According to LAK, Na<sub>2</sub>AlGaF<sub>8</sub> in Amm2 (remark: doubtful: it includes the strain energy of another functional's geometry) has a mixing energy relative to NaAlF<sub>4</sub> and NaGaF<sub>4</sub> in the Cmcm structure of 5.828 meV per atom.